DFT results

## In₂CuNb (P4/mmm, no. 123)
MACE-MPA-0 (machine-learned potential) results
volume per atom: 18.1 Å3/atom

## InGaAl2N4 (P-42m)
PET-OMat-S (machine-learned potential) results
volume per atom: 12.1 Å3/atom

## MgCaO₂ (Pmmn, no. 59), (001)-plane biaxial strain: +1.6%
PET-MAD-S 1.6 (machine-learned potential) results
elastic strain energy: 5.174 meV per atom
average in-plane stress (σxx + σyy)/2 (tensile > 0): 4.380 GPa

## 4H-SiC
r2SCAN results
G_VRH: 203.7 GPa
VRH Young's modulus: 470.7 GPa
stiffness matrix element C11: 527.9 GPa
stiffness matrix element C12: 108.6 GPa
stiffness matrix element C13: 49.37 GPa
measured: Young's modulus = 434 GPa (4-layer polytype, ceramic, mixed 4H/6H, powder with 0.98 wt% O, 3.12 g/cm3), C11 = 502 GPa (hexagonal (4H, 6H), single crystal, one value given for both 4H and 6H), C12 = 95 GPa (hexagonal (4H, 6H), single crystal, one value given for both 4H and 6H), C13 = 52 GPa (4H, 300 K); SiC (phase not stated): shear modulus = 168 GPa (298 K)

## NbRb₂SeBr₅ (I4mm, no. 107)
r2SCAN results
remark: doubtful
orientationally averaged effective hole mass (harmonic average): 1.296 m₀

## Zr₃Li (P6₃/mmc, no. 194)
PBEsol results
remark: without LO-TO splitting
highest phonon wavenumber at q = 0 (without LO–TO splitting): 378 cm-1

## NbS2 (R-3m), at 1.5 GPa
r2SCAN+rVV10 results
volume per atom: 19.5 Å3/atom

## In₂CuSrGe (I4mm, no. 107)
PBEsol results
stiffness matrix element C33: 115.0 GPa
stiffness matrix element C44: 37.72 GPa
isotropic Poisson ratio (VRH): 0.259
polycrystalline longitudinal sound velocity: 3.961 km/s
polycrystalline shear wave velocity: 2.258 km/s
Debye temperature derived from elastic moduli: 265.2 K

## Mg₂SrTeO₆ (R3̄, no. 148), at 7.5 gigapascals
r2SCAN results
remark: without LO-TO splitting
highest phonon wavenumber at q = 0 (without LO–TO splitting): 795 cm-1

## Al₇PAs₄Sb₂ (R3m, no. 160)
r2SCAN results
theoretical bandgap energy: 0.87 eV

## SnPd₅ (R32, no. 155), at the lattice parameters of Au₅Sn
r2SCAN results
mean distance to the closest neighbouring atom: 2.948 Å
average Pd-site bond length (12 nearest neighbors): 2.963 Å

## Cu2AlBSe4 (I-4), -1.5% uniaxial strain along [001]
vdW-DF3-opt1 results
elastic strain energy: 0.967 meV per atom
longitudinal stress in uniaxial tension (+) or compression (−): -0.959 GPa

## MgTiIrZn (F-43m)
PBEsol results
min. optical phonon freq. at Γ (imag. as negative): 111.7 cm-1
electron-phonon coupling constant λ: 0.520
mean free path of electrons at room temperature: 2.867 nm

## Al₂InPAs₂ (I4̄m2, no. 119), uniaxial strain ∥ [110]: -2%
GFN1-xTB (tight binding) results
elastic strain energy: 1.315 meV per atom
longitudinal stress in uniaxial tension (+) or compression (−): -0.878 GPa

## ZrAg₂Cl₆ (R3̄, no. 148)
PET-MAD-S 1.6+D3(BJ) (machine-learned potential) results
remark: without LO-TO splitting
highest phonon wavenumber at q = 0 (without LO–TO splitting): 321 cm-1

## H8PNF2 (F-43m)
r2SCAN results
mass density: 1.656 g/cm^3
mean distance to the closest neighbouring atom: 1.333 Å
cell length a: 7.148 Å
mean separation ⟨d⟩ between nitrogen and its 4 closest neighbors: 1.035 Å
mean separation ⟨d⟩ between phosphorus and its 4 closest neighbors: 1.418 Å